Within SCAN, Ge substituting for Al (site 2 of 3) in ZrAl3 in C2/m (1 in 24) is found to have a density of states within about 0.4 eV of the Fermi energy of 0.266 states/eV per atom.

Si substituting for Ga in GaAlBi2 in P3m1 (under +2% of biaxial strain in the (0001) plane, 25% Si) was studied in PBEsol, where its density of states within about 0.4 eV of the Fermi energy equals 0.208 states/eV per atom.

Ag replacing Pd in PdPtSi in F-43m (1/8 substitution) was studied in r2SCAN (remark: doubtful), where its density of states within about 0.4 eV of the Fermi energy equals 0.386 states/eV per atom.

Within PBE, P substituting for Ge in a sheet of Al2GeI2 (1 in 7) is found to have a density of states within about 0.4 eV of the Fermi energy of 0.216 states/eV per atom.

Within PBE, N2TiZr in C2/m is found to have a density of states within about 0.4 eV of the Fermi energy of 0.402 states/eV per atom.

Neutral C in an interstitial position in Al10CuTa in P-1 (36-atom simulation cell) was studied in PBE, where its density of states within about 0.4 eV of the Fermi energy equals 0.400 states/eV per atom.

Within vdW-DF-cx, the (11-20) surface of nickeline (AsNi) (t_film = 3.6 Å) is found to have a density of states within about 0.4 eV of the Fermi energy of 0.550 states/eV per atom.

Within rSCAN, SiSn in I-4m2 is found to have a density of states within about 0.4 eV of the Fermi energy of 0.362 states/eV per atom and a ΔE_mix vs. I41/amd Sn and I41/amd Si of 192.2 meV per atom.

Within PBE, a 2D form of S2Se4SnTaZr is found to have a density of states within about 0.4 eV of the Fermi energy of 0.271 states/eV per atom and a mixing energy relative to isostructural ZrTaSnS6 and ZrTaSnSe6 sheets of -2.903 meV per atom.

Within PBEsol, Al8Co3Cu3NiPt in Pmm2 is found to have a density of states within about 0.4 eV of the Fermi energy of 0.382 states/eV per atom, a spin polarisation in the vicinity of the Fermi level of 1.94 %, a largest on-site spin moment of 0.481 μ_B and an excess enthalpy over a mechanical mixture of Pmm2 Co3Pt2Cu3Al8 and Pmm2 Co3Ni2Cu3Al8 of -1.042 meV per atom.

A neutral Al vacancy in hcp Al (72-atom simulation cell) was studied in PW91 (remark: doubtful), where its density of states within about 0.4 eV of the Fermi energy equals 0.475 states/eV per atom.

CNNbTa in Pm was studied in PBE, where its density of states within about 0.4 eV of the Fermi energy equals 0.400 states/eV per atom.

In substituting for Ge (site 2 of 2) in CaGe2 in P63mc (1 in 16) was studied in PBEsol, where its density of states within about 0.4 eV of the Fermi energy equals 0.122 states/eV per atom.

Within r2SCAN+D3(BJ), Sb replacing Zr (site 1 of 2) in HfS2Se2Te2Zr2 in C2 (1/6 substitution) is found to have a density of states within about 0.4 eV of the Fermi energy of 0.197 states/eV per atom.

Within PBE+D3(BJ), TiSnS2Se2 in P3m1 is found to have a density of states within about 0.4 eV of the Fermi energy of 0.166 states/eV per atom.

Within PBE, Hf replacing Zr (site 2 of 2) in N2TiZr3 in Amm2 (1/12 substitution) is found to have a density of states within about 0.4 eV of the Fermi energy of 0.532 states/eV per atom.